First-principles data

AM05 predicts that MnNi₆Ta (space group P4/mmm, No. 123) has a magnetization M of 0.55 μB/atom.
HISS predicts that a (10-10) slab of Cu₂In₃Mg₃Rh (space group P-62m, No. 189) (19.7 Å thick) has an electron work function of 4.15 eV.
hybrid DFT (HSE06) predicts that a (11-20) slab of GaMg (space group P-6m2, No. 187) (4.7 Å thick) (remark: doubtful) has an electron work function of 3.95 eV.
EAM (force field) gives Co₃Cu₆Ti₂Zr (space group Fmmm, No. 69) (remark: doubtful: it relaxed to a cell whose proportions differ from the given one's by over 8%) an average volume per atom of 13.1 Å^3/atom.
MS2 predicts that Hg3PbTe4 (space group Pm-3m) has an average volume per atom of 28.6 Å^3/atom.
hybrid DFT (HSE06) gives a (0 1 0) slab of AsCaZn (space group C2/m, No. 12) (6.3 Å thick) a computed energy band gap of 0.58 eV.
DFT-LDA predicts that Sr on the Ta site (Sr_Ta) (7-fold site) in B₄Ta₃ (space group Immm, No. 71) (1 of 15 replaced) (remark: doubtful: it includes the strain energy of another functional's geometry) has a substitution energy of 5.29 eV.
HSEsol predicts that Bi on the S site (Bi_S) in indium sulfide (In₂S₃) (space group R-3c, No. 167) (1 of 18 replaced) has a computed occupied-unoccupied gap of 0.000 eV, a net spin magnetisation per cell of 1 μB and a maximum local spin moment of 0.283 μB.
hybrid DFT (HSE06) gives the (11-20) surface of NaNiO6I (space group P312) (9.9 Å film) a magnetization M of 0.11 μB/atom.
r2SCAN+SOC predicts that Be₁₇Hf₂ (space group R-3m, No. 166) has a N(E) within ~0.4 eV of EF of 0.149 states/eV per atom.
DFT (PBEsol) gives the (110) surface of Ta2WMn (space group Fm-3m) (11.1 Å film) a nearest-neighbor distance averaged over all atoms of 2.659 Å, a height difference between the highest and lowest nuclei in the film of 8.795 Å and a shortest nearest-neighbor distance of 2.630 Å.
TASK predicts that thorium nitride iodide (ThNI) (space group P4/nmm, No. 129) has an average electron effective mass of 0.82 m0.